Calculations on In2NbTi (P4/mmm) with r2SCAN meta-GGA yield a rigidity modulus of 57.4 GPa, an elastic modulus of 146 GPa, a negative ratio of transverse to axial strain of 0.27, a density of 8.01 g/cm³, an incompressibility K of 108 GPa and an A^U of 1.7. With r2SCAN meta-GGA, we obtain for Ni9Hf2Sc (P4/mmm) a rigidity modulus of 91.8 GPa, an elastic modulus of 236 GPa, a negative ratio of transverse to axial strain of 0.29, a density of 10.3 g/cm³, an incompressibility K of 185 GPa and an A^U of 0.39. With r2SCAN meta-GGA, we obtain for ZnNi2Y6 (Immm) a rigidity modulus of 24.5 GPa, an elastic modulus of 64.5 GPa, a negative ratio of transverse to axial strain of 0.32, a density of 5.34 g/cm³, an incompressibility K of 58.7 GPa and an A^U of 0.26. Calculations on BiYTeO6 (P-31c) with r2SCAN meta-GGA yield a rigidity modulus of 59.8 GPa, an elastic modulus of 155 GPa, a negative ratio of transverse to axial strain of 0.30, a density of 6.74 g/cm³, an incompressibility K of 119 GPa and an A^U of 0.67.